First-principles data

In2AlSb3 [Cm], Cm order with 44% unlike pairs; DFT-PBEsol; formation energy per atom: -0.1 eV/atom
MgZn3O4 [Cm], -2.4% biaxial strain in the (100) plane; rigid-ion Morse (force field); E_strain: 7.998 meV per atom; average in-plane normal stress (+ tensile, − compressive): -4.749 GPa
LaAsTe3 [P21/m], uniaxial strain ∥ [100]: +3%, transverse dimensions constant; DFT (LDA); calculated energy band gap: 0.0 eV
Sn3Si4Ge7 [R3m], +1.5% (0001) biaxial strain, out-of-plane dimension fixed; DFT-PBE; average nearest-neighbor distance ⟨d_NN⟩: 2.494 angstrom; shortest Ge–neighbor distance in the first coordination shell: 2.424 angstrom; longest Ge bond length in the first coordination shell: 2.699 angstrom